First-principles data

tetragonal USnN in #129 by r²SCAN → calculated band gap in the presence of spin-orbit coupling 0.00 eV
monoclinic KDyP4O12 in #15 by r2SCAN shifted to the HSE06 gap → n∞ 1.61, optical dielectric constant 2.58, refractive index n (λ = 589 nm) 1.62, Δn(λ → ∞) 0.027, Δn at 589 nm 0.028, Abbe number Vd 81
tetragonal KMg4Bi3 in #123 by r2SCAN + SOC → energy separation of the spin-split valence bands 0.00 meV, VB spin-splitting coefficient α 0.00 eV Å, spin-orbit-induced spin splitting in the conduction band 0.00 meV, spin-splitting coefficient α for conduction electrons 0.00 eV Å
Zr2ZnB2 in Cmmm by r²SCAN → zirconium 4d occupation number per atom 3.2, centre of gravity of the occupied Zr 4d states with respect to the Fermi energy -2.26 eV, zinc 3d occupation number per atom 9.9, centre of gravity of the occupied Zn 3d states with respect to the Fermi energy -7.19 eV, boron 2p occupation number per atom 2.6, centre of gravity of the occupied B 2p states with respect to the Fermi energy -3.59 eV
rhombohedral YMg3Ni8 in #160 by r²SCAN (remark: metallic, and in good metals electrons carry most of the heat) → Pugh's ratio B/G 2.16, longitudinal sound velocity 5.79 km s⁻¹, shear wave velocity 3.10 km s⁻¹, Debye velocity 3.46 km s⁻¹, Debye characteristic temperature 433 K, minimum lattice thermal conductivity 1.2 W/mK
triclinic CuIrF6 in #2 by r²SCAN → local magnetic moment on Cu 0.75 Bohr magnetons, local magnetic moment on Ir 0.53 Bohr magnetons
KBa4B3N6 in Im-3m by r²SCAN → potassium 3p occupation number per atom 6.0, barycentre of the filled part of the K 3p band referenced to the valence band edge Ev -12.80 eV, barium 5p occupation number per atom 6.0, barycentre of the filled part of the Ba 5p band referenced to the valence band edge Ev -12.11 eV, boron 2p occupation number per atom 1.6, barycentre of the filled part of the B 2p band referenced to the valence band edge Ev -2.83 eV
KNaTiO3 in C2/c by r2SCAN shifted to the HSE06 gap → na(589 nm) 1.74, index of refraction at 589 nm for light polarized perpendicular to the ab-plane 1.84, refractive index along the b axis at 589 nm 1.86
Mg2Ru2Ge in P4/mbm by r²SCAN → L* value 78, CIELAB a* 1, b* coordinate in CIELAB colour space 14, C* (CIELAB color) 14
tetragonal Mn2CoInC in #123 by r²SCAN → elastic shear modulus 80.9 GPa, elastic modulus 206 GPa, Poisson's coefficient ν 0.27, crystallographic density Dx 7.70 g/cm³, bulk modulus (K) 149 GPa, Ranganathan–Ostoja-Starzewski anisotropy index 0.09
monoclinic Pd2PtGa8 in #12 by r²SCAN → D(EF) with spin-orbit interaction 0.22 per eV per atom
monoclinic PrAs2 in #14 by r²SCAN → average QTAIM charge of Pr 1.66 e, average QTAIM charge of As -0.83 e
trigonal Ca10(PO4)6Se in #147 by r2SCAN shifted to the HSE06 gap → n∞ 1.73, optical dielectric constant 2.98, refractive index n (λ = 589 nm) 1.75, Δn(λ → ∞) 0.012, Δn at 589 nm 0.015, Abbe number Vd 51
trigonal SnVCl6 in #163 by r2SCAN+U+rVV10 → largest on-site spin moment (sphere-integrated) 2.39 Bohr magnetons
Rb3Ca2Br3Cl4 in Immm by r2SCAN+rVV10 → electron effective mass m* 0.43 m₀
monoclinic CaIn6Te10 in #5 by r2SCAN+rVV10 shifted to the HSE06 gap → calculated absorption onset relative to the band gap 0.20 eV, direct absorption edge (α = 10 μm⁻¹) 2.64 eV, direct absorption coefficient at 589 nm 3.6 per μm, ideal solar conversion efficiency of a 0.5 micron thick PV cell without phonon-assisted absorption 23.5 %